First-principles data

W-site Cr next to a Se-site O in an unsupported 2H-WSe2 monolayer
functional: HSE06
remark: such sites, shapes and spins missed their lab check
minimum Cr–O distance for defect charge +1: 2.03 Å
Bader charge of the Cr atom in charge state +1: 1.20 e
minimum O–W distance for defect charge +1: 2.01 Å
Bader charge of the O atom in charge state +1: -1.16 e

MgZnO2 [Pmc21], Cr on Zn's site, an ordered alloy
functional: DD-RSH-CAM
d_NN(Cr–O) at q = +2: 1.77 Å
off-centre displacement of the Cr atom at charge +2: 0.01 Å
d_NN(Cr–O) at q = +1: 1.89 Å
off-centre displacement of the Cr atom at charge +1: 0.07 Å
d_NN(Cr–O) at q = 0: 2.01 Å
off-centre displacement of the Cr atom at charge 0: 0.10 Å